DFT results

formula, case, functional, remark, result
glassy InGaZnO4, "O atom (bonded to 2 Ga and 2 Zn; 3.80 Å from the defect) at an O vacancy (charge 0; the missing O was bonded to 1 In, 2 Ga and 1 Zn; nearest metals Ga at 1.5 Å, Ga at 1.7 Å, Zn at 2.2 Å, In at 2.4 Å and Ga at 3.5 Å)", HSE06 on r2SCAN geometries, such values missed their lab check; a learned potential made the glass, C_Q (e²qQ/h) of ¹⁷O -3.29 MHz
amorphous In-Ga-Zn-O (In:Ga:Zn = 1:3:2), "O atom (bonded to 1 In, 1 Ga and 1 Zn; to 1 In, 2 Ga and 1 Zn without the defect; 3.12 Å from the defect) at an O vacancy (charge 0; the missing O was bonded to 3 In and 1 Ga; nearest metals Ga at 1.7 Å, In at 2.2 Å, In at 2.5 Å, In at 2.6 Å and Zn at 3.1 Å)", HSE06 on r2SCAN geometries, such values missed their lab check; a learned potential made the glass, C_Q (e²qQ/h) of ¹⁷O 5.78 MHz
amorphous In-Ga-Zn-O (In:Ga:Zn = 5:1:3), "O atom (bonded to 2 In and 2 Zn; 3.19 Å from the defect) at an O vacancy holding two H (charge 0; as two H on metals; the missing O was bonded to 3 In and 1 Ga; nearest metals Ga at 1.9 Å, In at 2.3 Å, In at 2.3 Å, In at 2.4 Å and In at 3.5 Å)", r2SCAN, such values missed their lab check; a learned potential made the glass, C_Q (e²qQ/h) of ¹⁷O -2.98 MHz; asymmetry parameter of the nuclear quadrupole interaction 0.15
amorphous Ga2O3, "O atom (bonded to 3 Ga; 2.77 Å from the defect) (the lower in coupling of 2 such) at an O vacancy holding one H (charge +1; as H on metal; the missing O was bonded to 4 Ga; nearest metals Ga at 1.8 Å, Ga at 2.1 Å, Ga at 2.2 Å, Ga at 2.3 Å and Ga at 3.4 Å)", HSE06 on r2SCAN geometries, "such values missed their lab check; a learned potential made the glass; the sign means little, as η is near 1", C_Q (e²qQ/h) of ¹⁷O -4.30 MHz
amorphous In-Ga-Zn-O (In:Ga:Zn = 5:1:6), "O atom (neighbours Zn at 1.93 Å (which has 4 O), Zn at 1.95 Å (3 O), In at 2.06 Å (4 O); 3.0 Å from the defect) at an O vacancy holding one H (charge -1; as H on metal; the missing O was bonded to 1 In, 1 Ga and 1 Zn; nearest metals Ga at 1.8 Å, Zn at 2.1 Å, In at 2.7 Å, In at 3.0 Å and Zn at 3.0 Å)", LAK on r2SCAN geometries, "such values missed their lab check; a learned potential made the glass; it may ionize in a larger cell; metals trap two of the electrons, and in HSE06 such forms are almost never as stable as charge +1; includes a lasting rearrangement of the glass", C_Q (e²qQ/h) of ¹⁷O 2.66 MHz; asymmetry parameter of the nuclear quadrupole interaction 0.85
amorphous In-Ga-Zn-O (In:Ga:Zn = 2:1:1), "O atom (bonded to 3 In; 3.78 Å from the defect) at an O vacancy holding two H (charge 0; as two H on metals; the missing O was bonded to 3 In and 1 Zn; nearest metals In at 2.0 Å, In at 2.2 Å, In at 2.3 Å, Zn at 3.1 Å and Ga at 3.6 Å)", LAK on r2SCAN geometries, such values missed their lab check; a learned potential made the glass, C_Q (e²qQ/h) of ¹⁷O 4.77 MHz
amorphous In-Ga-Zn oxide (In:Ga:Zn = 1:2:1), "O atom (bonded to 3 Ga at 1.88 to 1.90 Å), defect-free, quenched sample 4", r2SCAN with semicore states, such values missed their lab check; a learned potential made the glass, C_Q (e²qQ/h) of ¹⁷O 4.59 MHz
amorphous In-Ga-Zn-O (In:Ga:Zn = 4:2:3), "O atom (bonded to 3 In and 1 Zn; 2.24 Å from the defect) at interstitial H (charge +1; as a hydroxyl; nearest metals Zn at 2.3 Å, Zn at 2.4 Å, Zn at 2.4 Å, In at 2.5 Å and Ga at 3.0 Å)", r2SCAN, such values missed their lab check; a learned potential made the glass, C_Q (e²qQ/h) of ¹⁷O 2.03 MHz; asymmetry parameter of the nuclear quadrupole interaction 0.53
amorphous In-Ga-Zn-O (In:Ga:Zn = 1:3:6), "O atom (of a hydroxyl; neighbours Ga at 1.98 Å (which has 4 O), Zn at 2.07 Å (5 O), Zn at 2.10 Å (4 O); H at 0.975 Å; 0.97 Å from the defect) at interstitial H (charge -1; as a hydroxyl; nearest metals Ga at 2.4 Å, Zn at 2.5 Å, Zn at 2.6 Å, Zn at 2.7 Å and Ga at 2.9 Å)", HSE06 on r2SCAN geometries, "such values missed their lab check; a learned potential made the glass; metals trap two of the electrons, and in HSE06 such forms are almost never as stable as charge +1; includes a lasting rearrangement of the glass", C_Q (e²qQ/h) of ¹⁷O -5.70 MHz; asymmetry parameter of the nuclear quadrupole interaction 0.04
amorphous In-Ga-Zn oxide (In:Ga:Zn = 1:4:1), "O atom (bonded to 2 Ga and 1 Zn; 2.85 Å from the defect) at an O vacancy holding two H (charge 0; as two H on metals; the missing O was bonded to 3 Ga; nearest metals Ga at 1.8 Å, Ga at 2.0 Å, Ga at 2.4 Å, Ga at 2.8 Å and Zn at 3.2 Å)", LAK on r2SCAN geometries, such values missed their lab check; a learned potential made the glass, C_Q (e²qQ/h) of ¹⁷O 4.83 MHz
a-InZnO (In:Zn = 5:1), "O atom (bonded to 3 In; 3.40 Å from the defect) at an O vacancy holding one H (charge +1; as H on metal; the missing O was bonded to 3 In and 1 Zn; nearest metals In at 2.0 Å, Zn at 2.5 Å, In at 2.6 Å, In at 2.8 Å and In at 3.0 Å)", r2SCAN, such values missed their lab check; a learned potential made the glass, C_Q (e²qQ/h) of ¹⁷O 6.11 MHz; asymmetry parameter of the nuclear quadrupole interaction 0.61
amorphous In-Ga-Zn-O (In:Ga:Zn = 10:1:1), "O atom (bonded to 4 In; 3.57 Å from the defect) at an O vacancy holding one H (charge +1; as H on metal; the missing O was bonded to 3 In; nearest metals In at 2.1 Å, In at 2.3 Å, In at 2.4 Å, In at 2.9 Å and Zn at 3.2 Å)", HSE06 on r2SCAN geometries, such values missed their lab check; a learned potential made the glass, C_Q (e²qQ/h) of ¹⁷O 1.51 MHz
a-GaZnO (Ga:Zn = 1:2), "O atom (bonded to 4 Zn at 1.93 to 1.98 Å), defect-free, melt-quenched sample 1", HSE06 on r2SCAN geometries, such values missed their lab check; a learned potential made the glass, C_Q (e²qQ/h) of ¹⁷O 3.13 MHz
a-InGaO (In:Ga = 3:1), "O atom (bonded to 2 In and 1 Ga; 2.89 Å from the defect) at interstitial H (charge +1; as a hydroxyl; nearest metals In at 2.7 Å, In at 2.8 Å, In at 2.8 Å, Ga at 3.0 Å and In at 3.2 Å)", HSE06 on r2SCAN geometries, such values missed their lab check; a learned potential made the glass; includes a lasting rearrangement of the glass, C_Q (e²qQ/h) of ¹⁷O 6.15 MHz
a-InZnO (In:Zn = 1:3), "O atom (bonded to 1 In and 3 Zn at 1.94 to 2.13 Å), defect-free, melt-quenched sample 1", r2SCAN with semicore states, such values missed their lab check; a learned potential made the glass, C_Q (e²qQ/h) of ¹⁷O -1.35 MHz
a-InGaO (In:Ga = 1:1), "O atom (bonded to 4 In; 3.83 Å from the defect) at an O vacancy holding one H (charge -1; as H on metal; the missing O was bonded to 2 In and 1 Ga; nearest metals In at 1.8 Å, In at 2.1 Å, Ga at 2.1 Å, In at 3.7 Å and Ga at 3.7 Å)", LAK on r2SCAN geometries, "such values missed their lab check; a learned potential made the glass; metals trap two of the electrons, and in HSE06 such forms are almost never as stable as charge +1", C_Q (e²qQ/h) of ¹⁷O -2.60 MHz
amorphous Ga-Zn oxide (Ga:Zn = 1:1), "O atom (neighbours Ga at 1.82 Å (which has 4 O), Ga at 1.94 Å (3 O), Ga at 1.96 Å (5 O); 2.8 Å from the defect) at an O vacancy (charge 0; the missing O was bonded to 3 Ga; nearest metals Ga at 1.5 Å, Ga at 1.7 Å, Ga at 2.7 Å, Zn at 3.1 Å and Zn at 3.2 Å)", HSE06 on r2SCAN geometries, such values missed their lab check; a learned potential made the glass, C_Q (e²qQ/h) of ¹⁷O 6.09 MHz; asymmetry parameter of the nuclear quadrupole interaction 0.38
glassy In2O3, "O atom (bonded to 3 In; to 4 In without the defect; 2.99 Å from the defect) at an O vacancy holding one H (charge +1; as H on metal; the missing O was bonded to 4 In; nearest metals In at 2.2 Å, In at 2.2 Å, In at 2.4 Å, In at 2.6 Å and In at 3.6 Å)", LAK on r2SCAN geometries, such values missed their lab check; a learned potential made the glass; includes a lasting rearrangement of the glass, C_Q (e²qQ/h) of ¹⁷O 5.11 MHz
amorphous In-Ga-Zn-O (In:Ga:Zn = 3:1:2), "O atom (bonded to 1 In and 3 Zn; to 1 In and 4 Zn without the defect; 2.86 Å from the defect) at an O vacancy (charge 0; the missing O was bonded to 2 In, 1 Ga and 1 Zn; nearest metals In at 1.5 Å, In at 1.7 Å, Ga at 2.3 Å, Zn at 2.9 Å and Ga at 3.4 Å)", HSE06 on r2SCAN geometries, such values missed their lab check; a learned potential made the glass; includes a lasting rearrangement of the glass, C_Q (e²qQ/h) of ¹⁷O -1.42 MHz
a-InGaO (In:Ga = 1:5), "O atom (of a hydroxyl; neighbours Ga at 2.00 Å (which has 4 O), In at 2.05 Å (6 O); H at 0.979 Å; 0.98 Å from the defect) at interstitial H (charge -1; as a hydroxyl; nearest metals Ga at 2.5 Å, In at 2.6 Å, Ga at 2.7 Å, Ga at 3.0 Å and Ga at 3.1 Å)", LAK on r2SCAN geometries, "such values missed their lab check; a learned potential made the glass; metals trap two of the electrons, and in HSE06 such forms are almost never as stable as charge +1; the sign means little, as η is near 1", C_Q (e²qQ/h) of ¹⁷O -6.35 MHz; asymmetry parameter of the nuclear quadrupole interaction 0.87
amorphous In-Ga-Zn-O (In:Ga:Zn = 1:1:4), "O atom (bonded to 1 In, 1 Ga and 1 Zn; to 2 In, 1 Ga and 1 Zn without the defect; 3.04 Å from the defect) at an O vacancy holding two H (charge 0; as two H on metals; the missing O was bonded to 1 Ga and 2 Zn; nearest metals Zn at 1.8 Å, Zn at 1.9 Å, Ga at 2.4 Å, Zn at 3.3 Å and Ga at 3.3 Å)", r2SCAN, such values missed their lab check; a learned potential made the glass, C_Q (e²qQ/h) of ¹⁷O 4.29 MHz; asymmetry parameter of the nuclear quadrupole interaction 0.18